DFT results

The Zr_{Cu}⁰ defect in Cu₄ZnZr (F4̄3m) (24-atom cell) was studied in DFT-r2SCAN, where its mean radial shift ⟨Δr⟩ of the defect's first neighbours (negative if inward) equals 0.088 Å and its maximum host-atom displacement equals 0.104 Å.
Within DFT-PBEsol, the V_{F}⁰ defect in Cs₂F₆Hg (Fm3̄m) (36-atom cell) is found to have a mean radial shift ⟨Δr⟩ of the defect's first neighbours (negative if inward) of -0.200 Å and a maximum host-atom displacement of 0.344 Å.
Within DFT-PBEsol, a neutral V vacancy in Ta2VN3 (P-6m2) (24-atom cell) is found to have a mean radial shift ⟨Δr⟩ of the defect's first neighbours (negative if inward) of 0.106 Å and a maximum host-atom displacement of 0.114 Å.
Within DFT-PBEsol, the V_{Ni}⁰ defect (16-fold site) in Ni₅Ta (F4̄3m) (24-atom cell) is found to have a mean radial shift ⟨Δr⟩ of the defect's first neighbours (negative if inward) of 0.005 Å and a maximum host-atom displacement of 0.022 Å.